DFT results

| Formula | Symmetry | Theory | Result |
|---|---|---|---|
| TlInBrCl | R3m, #160 | r²SCAN+rVV10 | thallium 6s occupation number per atom 1.9; mean energy of the filled thallium 6s states measured from the valence band edge -4.56 eV; thallium 6p occupation number per atom 0.8; indium 5s occupation number per atom 1.9; mean energy of the filled indium 5s states measured from the valence band edge -2.69 eV; indium 5p occupation number per atom 0.8 |
| SrTa2N4 | Cmcm, #63 | r2SCAN | effective mass of electrons 0.49 mₑ |
| CaAlAtO6 | P-31c, #163 | r2SCAN | energy above the convex hull 63 meV/atom; theoretical density 5.34 g/cm³; ΔHf (incl. SOC) -1.702 eV/atom |
| CaPt2Au3 | P6/mmm, #191 | r2SCAN | spectral reflectance R(λ) at 450 nm 49 %; spectral reflectance R(λ) at 550 nm 54 %; spectral reflectance R(λ) at 633 nm 56 %; spectral reflectance R(λ) at 650 nm 57 % |
| ZnIn2SnP4 | I-42m, #121 | r2SCAN | elastic stiffness constant C11 103 GPa; elastic stiffness constant C12 53.4 GPa; elastic stiffness constant C13 54.0 GPa; elastic stiffness constant C33 106 GPa; elastic stiffness constant C44 50.7 GPa; elastic stiffness constant C66 50.2 GPa |
| Cs2Cu(SeO4)2·4H2O | P21/c, #14 | r2SCAN | elastic stiffness constant C46 -2.1 GPa |
| NiPd3Zn | C2/c, #15 | r2SCAN | saturation magnetisation μ_0M_s 0.20 T; spin polarization at EF -55 % |
| ZrPd2Cu | Pmmn, #59 | r2SCAN | principal EFG component Vzz at the Zr site 4.38 ×10²¹ V/m²; quadrupole asymmetry parameter for zirconium 0.02; Zr quadrupolar coupling magnitude 18.6 MHz; highest Zr NQR frequency 5.59 MHz; principal EFG component Vzz at the Pd site -2.97 ×10²¹ V/m²; quadrupole asymmetry parameter for palladium 0.56 |